Q: What does harmonic transition-state theory on r²SCAN+rVV10//rev-vdW-DF2 give for the elementary step AlBrI₂* + * → AlI₂* + Br* on Al₃Ti(110) with Al termination (remark: the same calculation in rev-vdW-DF2 missed its lab check on barriers)?
A: The log₁₀ of the forward rate constant k_f (s⁻¹) at 200 °C is 11.5, the log₁₀ of the forward rate constant k_f (s⁻¹) at 300 °C is 11.7, the log₁₀ of the forward rate constant k_f (s⁻¹) at 400 °C is 11.8, the log10 of the backward rate constant in site⁻¹ s⁻¹ at 300 °C and unit coverages is 11.7 and the log10 γ at 300 °C, γ = reaction probability per gas-surface collision is 0.0.

Task: estimate the r²SCAN+rVV10 result for Cl₂ on hydroxylated α-Al₂O₃(0001) with 15.3 bridging OH per nm² (intact molecule, surface coverage 0.73 nm^-2) (remark: not checked against measurements).
Answer: adsorption energy, negative when adsorption is favourable -0.63 eV

Q: What does r²SCAN + Landauer transport give for the Σ5 (310)[001] symmetric tilt GB in CsCl-type NiAl with Cu on Ni sites (GB solute coverage = 1.29 atoms nm⁻²) (remark: this method missed its lab check on pure metals' clean boundaries; may not be converged)?
A: The additional specific resistance due to the solute is 0.001 fΩ m², the specific resistance is 0.575 fΩ m², the mean electron reflectance is 36.5 % and the area-normalised Landauer conductance, G/A is 0.6352 ×10¹⁵ S/m².

Task: estimate the HSE06 ΔSCF on r²SCAN geometries result for a Ga atom (neighbours O at 1.85, 1.92, 1.96, 2.04, 2.09 and 2.10 Å; nearest metal Ga at 2.82 Å; 3.77 Å from the defect) at an O vacancy (charge +2; the missing O was bonded to 3 Ga; nearest metals Ga at 1.9 Å, Ga at 2.1 Å, Ga at 2.3 Å, Ga at 3.0 Å and Ga at 3.1 Å) in amorphous Ga2O3 (remark: not checked against measurements; a learned potential made the glass; includes a lasting rearrangement of the glass; without the cell's charged background, about 0.2 eV higher per unit of positive charge).
Answer: E_B(Ga 2p) − ⟨E_B(Ga 2p, defect-free film)⟩ -0.87 eV

Q: What does HSE06 hybrid DFT give for Ge on Si's site next to a vacancy of O in alpha-quartz SiO2 (space group P3221) (charge +1, spin 1/2, about C1 symmetry, nucleus: O with 1 Si at 1.61 Å and 1 Ge at 1.75 Å, 1.75 Å from the atom with the most spin, the 3rd highest in isotropic coupling's size of 3 such) (remark: this charge is never the stable one)?
A: The smallest-magnitude principal value of the ¹⁷O hyperfine tensor is -18.7 MHz, the ¹⁷O HFC principal value A_ii (second largest in magnitude) is -19.0 MHz, the principal component of A(¹⁷O) with the largest absolute value is -84.0 MHz and the core-polarisation term of the isotropic ¹⁷O HFCC is 17.3 MHz.

Task: estimate the BEEF-vdW on rescaled rev-vdW-DF2 geometries result for the CsCl-type RuSi(110) slab with one Ge-for-Ru substitution 0.2 Å below its Ru/Si-terminated surface (remark: the same calculation in rev-vdW-DF2 missed its lab check on pure metals).
Answer: formation energy of substitutional Ge on the Ru site (referenced to the elemental solids) 1.72 eV and segregation energy ΔE_seg referenced to a like site 4.2 Å beneath the surface (negative values favour this site) -2.43 eV

Q: What does rev-vdW-DF2 give for monoclinic CuF2 (space group P21/c) (remark: not checked against measurements; open d shells are described poorly without a U)?
A: The Gibbs formation energy at 200 °C under 1 bar F₂, from solid Cu, harmonic phonons is -1.322 eV atom⁻¹, the Gibbs formation energy at 300 °C under 1 bar F₂, from solid Cu, harmonic phonons is -1.270 eV atom⁻¹ and the Gibbs formation energy at 400 °C under 1 bar F₂, from solid Cu, harmonic phonons is -1.219 eV atom⁻¹.

Q: What does PBEsol on rescaled r²SCAN geometries (VASP) give for C_In at the (111) intrinsic stacking fault in InSb (indium antimonide) (space group No. 216) (net charge +1 e) (remark: not checked against measurements; the reference site may not be converged; uncertain by about 0.005 eV from the potential step across the fault)?
A: The dopant segregation energy at the site closest to the fault plane, taken from the side of the polar fault with the lower dopant energy, negative values meaning segregation is favored is -0.010 eV and the dopant segregation energy at the most favorable site near the fault, taken from the side of the polar fault with the lower dopant energy, negative values meaning segregation is favored is -0.011 eV.

Task: estimate the ωB97M-V//ωB97X-D3(BJ) result for gaseous SnH2(OH)⁻ (anion of: dihydrido(hydroxo)tin).
Answer: ground-state multiplicity 1

Q: What does RPBE//r²SCAN+rVV10 give for the reaction SiH3CH3(g) → SiH2CH3* + H* (dissociative adsorption) at two neighbouring atoms of a step's edge (bare Si and bare Si) on otherwise H-passivated 4H-SiC(000-1) surface with bilayer-high steps (lateral cell area of 2.62 nm²) (remark: r2SCAN+rVV10 missed its lab check on barriers; a barrierless path may exist; a spin crossing wasn't calculated; its electronic state is in doubt)?
A: The activation energy from the adsorbed state is 0.18 eV, the reverse activation energy is 2.48 eV and the maximum uphill energy along the reaction pathway, from any state to any later one is 0.29 eV.

Q: What does transition-state theory on optB88-vdW//r²SCAN+rVV10 (no better than guessing on published processes) give for the initial uptake of methoxo(methyl)bis(methylcyclopentadienyl)hafnium after the inhibitor bis(dimethylamino)dimethylsilane (100 Pa; a full layer wherever it stays) on bare W(110) versus amorphous Si3N4 with 4.3 NH2 and 4.3 NH per nm² (precursor at 10 Pa) (remark: r2SCAN+rVV10 missed its lab check on sticking probabilities; first steps on ideal surfaces, not a film's selectivity; one patch of a glass that a learned potential made; the slab has a lower form; this approach missed its lab check on selectivity; uptake on W(110) may be too high)?
A: The orders of magnitude by which uptake on W(110) is faster than on Si₃N₄ at 150 °C is -4.8, the orders of magnitude by which uptake on W(110) is faster than on Si₃N₄ at 250 °C is -3.8 and the orders of magnitude by which uptake on W(110) is faster than on Si₃N₄ at 350 °C is -3.0.

Task: estimate the LAK on r²SCAN geometries result for an O atom (bonded to 1 In and 2 Ga; 2.97 Å from the defect) at an O vacancy holding two H (charge +2; as one H on metal and a hydroxyl; the missing O was bonded to 2 In, 1 Ga and 1 Zn; nearest metals Ga at 1.9 Å, Zn at 2.1 Å, In at 2.3 Å, In at 2.5 Å and Zn at 3.3 Å) in amorphous InGaZnO₄ cooled from the melt at 3 K/ps (remark: such values missed their lab check; a learned potential made the glass).
Answer: oxygen-17 quadrupolar coupling C_Q 4.42 MHz

Q: What does HSE06 ΔSCF give for a Si atom (bonded to 4 Si at 2.35 to 2.37 Å; 3.3 Å from the defect's centre; 4.6 Å into the Si from the interface) at interstitial H (charge +1; 1.4 Å into the Si from the interface) in a stack of SiO2 on Si(110) (remark: atoms' shifts narrowly missed their lab check; one small model of the interface; the frozen core made Si's shifts 12% too large in test molecules)?
A: The Si 2p core-level shift (CLS) referenced to the same atom in the defect-free cell is 0.47 eV.

Q: What does r²SCAN+rVV10 give for Sn-substituted perovskite CaTiO₃ (4 Sn on Ti sites per 8 formula units) (one quasirandom arrangement, vanishing stress tensor, sp. gr. P1, pseudocubic directions labeled so that a ≤ b ≤ c) (remark: not checked against measurements; includes local shifts around the defects)?
A: The average polar displacement of Ti along a is 0.023 Å, the average polar shift of Ti in the b direction is 0.052 Å and the mean Ti polar displacement ⟨u_c⟩ is 0.049 Å.

Task: estimate the harmonic transition-state theory on r²SCAN+rVV10//rev-vdW-DF2 result for breakdown of CH₃NH₂ already adsorbed on Co/Si-terminated CoSi₂(110) into CH₃* and NH₂* (remark: the same calculation in rev-vdW-DF2 missed its lab check on barriers).
Answer: log₁₀ of the forward rate constant k_f (s⁻¹) at 200 °C -6.5, log₁₀ of the forward rate constant k_f (s⁻¹) at 300 °C -3.1, log₁₀ of the forward rate constant k_f (s⁻¹) at 400 °C -0.7, log10 of the backward rate constant in site⁻¹ s⁻¹ at 300 °C and unit coverages -11.4 and log10 γ at 300 °C, γ = reaction probability per gas-surface collision -8.9

Q: What does r2SCAN meta-GGA give for the N_O–Hᵢ pair in hexagonal lanthanum oxide (charge 0, on the O site with 6 La at 2.73 Å, atom: O with 4 La at 2.33 to 2.44 Å, 4.8 Å from the defect)?
A: The ground-state partial charge on oxygen from Bader analysis is -1.36 e and the change in O Bader charge relative to the perfect crystal is 0.00 e.

Task: estimate the rev-vdW-DF2//r²SCAN+rVV10 result for the reaction Ge-H* + HfCl4 → Ge-HfCl3* + HCl (ligand exchange on a hydrogen-ended surface) on Ge(100)-(2×1), with one H on each dimer atom (1.28 nm² cell) (remark: not checked against measurements).
Answer: activation energy from the adsorbed state 1.40 eV, E_TS − E(separated reactants) 0.94 eV, ΔE‡_rev (adsorbed products) 0.22 eV and E_a,overall incl. desorption (largest energy increase from any state to a later one) 1.54 eV

Q: What does LAK on r²SCAN geometries give for a Ga atom (bonded to 4 O; 3.42 Å from the defect) at an O vacancy holding one H (charge -1; as H on metal; the missing O was bonded to 3 Ga; nearest metals Ga at 1.3 Å, Ga at 2.0 Å, Ga at 2.4 Å, Ga at 3.0 Å and Ga at 3.5 Å) in amorphous Ga-Zn mixed oxide with a molar Ga-to-Zn ratio of 5:1 (remark: such values missed their lab check; a learned potential made the glass; metals trap two of the electrons, and in HSE06 such forms are almost never as stable as charge +1)?
A: The C_Q (e²qQ/h) of ⁷¹Ga is 41.9 MHz.

Task: estimate the r²SCAN+rVV10 result for the reaction Hf-O + HF → Hf-F + H-O of one molecule with one Hf-O bond in HfAl₂O₅ in the amorphous state (product, from one representative scissile bond (2.12 Å) with the attacked Hf centre bound to 8 O and the leaving-group O bound to 3 Hf at 90° and 95° to the scissile bond) (remark: a learned potential made the glass; other bonds change too; the molecule falls apart with no barrier).
Answer: QTAIM charge of the attacked Hf center 2.61 e, Bader charge q(O) of the leaving atom -1.32 e, q_Bader(F of the molecule) -0.75 e and net Bader charge on the transferring H 0.65 e

Q: What does optB88-vdW//r²SCAN+rVV10 give for the reaction Ru(tmm)(CO)3 → Ru(tmm)(CO)2* + CO* (Ru(tmm)(CO)3 = tricarbonyl(trimethylenemethane)ruthenium) at a full inhibitor layer of ethanethiol (bound by EtSH → C2H5S* + ½ H2; 6.1 per nm²) on Cu (111), bare (slab cell with a surface area of 1.48 nm²) (remark: not checked against measurements; a surface atom is drawn up, over an unknown barrier)?
A: The reaction energy with the products still adsorbed, referenced to the separated reactants is 1.09 eV.

Q: What does r²SCAN on r²SCAN+rVV10 geometries give for K in place of Pb at the 180° domain wall on (100) in tetragonal PbTiO3 (with a and b clamped to SrTiO3, charge -1, defect at (0, 0, 0) of the non-polar parent's cell, one defect per 65 Å² of wall, wall moving held flat) (remark: not checked against measurements; uncorrected for its images' field, which can attract the wall)?
A: The migration barrier for the domain-wall step through the defect, easier direction is 0.252 eV, the energy barrier for the DW to step through the point defect, hard direction of motion is 0.400 eV, the overall migration barrier of the domain wall past the defect in the easier direction is 0.509 eV and the E_a for domain-wall motion past the defect (overall, hard direction) is 0.510 eV.

Task: estimate the LAK result for LaGa6 (space group P4/nbm) (r2SCAN structure).
Answer: specific Sharvin conductance, (001) plane 0.145 ×10¹⁵ S/m², specific Sharvin conductance, (100) plane 0.259 ×10¹⁵ S/m², specific Sharvin conductance, (110) plane 0.293 ×10¹⁵ S/m², specific Sharvin conductance, (101) plane 0.229 ×10¹⁵ S/m² and specific Sharvin conductance, (111) plane 0.264 ×10¹⁵ S/m²

Task: estimate the optB88-vdW//rev-vdW-DF2 result for the abstraction of one CH₃CH(CH₂)CH₃ ligand from Al(CH₃CH(CH₂)CH₃)3Cl* by RhCl₂* to yield Al(CH₃CH(CH₂)CH₃)2Cl* and Rh(CH₃CH(CH₂)CH₃)Cl₂* on Al/Rh-terminated RhAl(110) (remark: the same calculation in rev-vdW-DF2 missed its lab check; a much lower path may exist; further bonds break past the saddle).
Answer: energy barrier measured from the isolated adsorbed reactants 1.12 eV

Q: What does LAK give for InAgLi₂ (space group No. 216) (remark: not checked against measurements)?
A: The ρ₀λ product (constant mean free path approximation) is 9.67 ×10⁻¹⁶ Ω m².